{"compound": "Sc5GaN5 (scandium gallium nitride)", "space_group": "P4/mmm", "method": "r2SCAN meta-GGA", "volume per atom [Å^3/atom]": 11.9}